free-standing Hf0.5Zr0.5O2 slab (parent phase: tetragonal P42/nmc, orientation: (100), cation layers: 8), indexed on a 3.6 × 3.6 × 5.2 Å cell, Hf and Zr in alternate planes, in-plane lattice relaxed, with areas as cut, bare by r2SCAN on r2SCAN+rVV10 geometries (remark: not checked against measurements; the film left that phase as it relaxed, and what it became depends on the search) => excess energy per surface area (mean of both faces, relative to the crystal) 0.888 J/m², energy relative to the bulk monoclinic (P21/c) phase 370.7 meV per cation, magnitude of the difference between its faces' vacuum levels 0.00 eV
free-standing HfO2 slab (parent phase: tetragonal P42/nmc, orientation: (001), cation layers: 6), orientation given for a 3.6 × 3.6 × 5.2 Å bulk cell, each surface carrying 1 adsorbed HF per 25 Å² by r2SCAN+rVV10 (remark: not checked against measurements; the film left that phase as it relaxed, and what it became depends on the search) => excess energy per surface area (mean of both faces, relative to the crystal and free HF at 0 K) -0.042 J/m², energy relative to the bulk monoclinic (P21/c) phase and free HF at 0 K 116.7 meV per cation, energy change from the bare film (per HF taken up, negative if favorable) -2.882 eV
unsupported (101) nanosheet comprising 8 cationic layers of orthorhombic Pca21-ZrO2, polar axis [001], no adsorbates by r2SCAN+rVV10 (remark: not checked against measurements; includes the effect of the field from its faces' net charge; it may have no barrier to the lower form; only metastable) => excess energy per surface area (mean of both faces, relative to the crystal) 2.143 J/m², energy relative to the bulk monoclinic (P21/c) phase 654.8 meV per cation, energy above the lowest structure found for this film 69 meV per cation